B$_2$Rh$_2$Sr (Fddd), (010) facet, 9.3 Å film by PBEsol+DMFT → highest long-lived on-site d-electron moment in the paramagnetic (PM) phase 0.035 μ_B, largest unscreened (instantaneous) d-shell local moment 1.207 μ_B, quasiparticle mass renormalisation 1.035
γ′-Co$_4$N, $\mathrm{Zn_{Co}}$ center (12-fold site), 1 in 32 by PBEsol+DMFT → highest long-lived on-site d-electron moment in the paramagnetic (PM) phase 1.742 μ_B, largest unscreened (instantaneous) d-shell local moment 1.919 μ_B